Computed values

When Cd2Hg3Te5 (I-4m2, no. 119) is calculated with SevenNet-l3i5 (machine-learned potential), the bulk modulus is 34 GPa.

We ran DFT-HSE06 on Hf2Ti3Ir (R-3m, no. 166) and found that its bulk modulus is 150 GPa.

When NaK2I3 (P-3m1, no. 164) is calculated with DFT-PBEsol, the bulk modulus is 14 GPa.

We ran PET-OMAD-S+D3(BJ) (machine-learned potential) on Rh2As2SeS (P2_1, no. 4) and found that its bulk modulus is 155 GPa.

We ran DFT-PBEsol on BaSrGa2Ge2 (P4mm) and found that its bulk modulus is 35 GPa.

We ran PET-OMAD-S (machine-learned potential) on Hf3NbCN3 (Pmm2, no. 25) and found that its bulk modulus is 265 GPa.

We ran DFT-PBEsol on TiTaCu2Ge4 (P4mm, no. 99) and found that its bulk modulus is 148 GPa.

When Li2AlGaSe4 (I-4, no. 82) is calculated with PET-OMAD-S (machine-learned potential), the bulk modulus is 38 GPa.

When RaPbSe2 (R-3m, no. 166) is calculated with PET-MAD-S 1.6 (machine-learned potential), the bulk modulus is 41 GPa.

We ran PET-MAD-S 1.6 (machine-learned potential) on ZrGa2Ge (P4/mmm, no. 123) (remark: doubtful: it relaxed to a cell whose proportions differ from the given one's by over 8%) and found that its bulk modulus is 90 GPa.

When Pb4Se2TeS (Cm, no. 8) is calculated with DFT (LDA), the bulk modulus is 55 GPa.

We ran MACE-MPA-0+D3(BJ) (machine-learned potential) on In4SeS3 (Cm, no. 8) and found that its bulk modulus is 36 GPa.